Mg8 Mn2 Ni3 O13 (P1), (13-2) facet | r2SCAN+U | surface energy: 1.03 J/m2
As2 S1 Sb2 Te5 (R3m), (10-14) facet | r2SCAN+rVV10 | surface energy: 0.34 J/m2
CaLaIn6 (Fm-3m), (211) surface | DFT-r2SCAN | surface energy: 0.60 J/m2
Cs4Hg3ZnIn2Al2Te12 (C2/c), (111) surface | DFT-r2SCAN | surface energy: 0.26 J/m2
huntite (CaMg3(CO3)4), (31-42) facet | DFT-r2SCAN | surface energy: 0.86 J/m2
Co1 K1 Ni2 O6 (C2/m), (001) facet, ISPIN = 1 | r2SCAN+U (remark: may be polar) | surface energy: 1.06 J/m2
YB2C2 (Pbam), (011) surface | DFT-r2SCAN | surface energy: 2.17 J/m2
Cu1 Pr1 Ra1 S3 (Pnma), (111) facet | r2SCAN+rVV10 | surface energy: 0.81 J/m2
wurtzite MgTe (P63mc), (11-20) facet | r2SCAN+rVV10 | surface energy: 0.44 J/m2
Ag3 Ge3 P6 Si1 Sn1 (Fmm2), (021) facet | r2SCAN+rVV10 (remark: may be polar) | surface energy: 1.07 J/m2
Ca2 O7 Sc4 (P-1), (12-1) facet | DFT-r2SCAN | surface energy: 0.77 J/m2
Au3TiTa3O11 (R-3c), (10-14) surface | DFT-r2SCAN | surface energy: 0.97 J/m2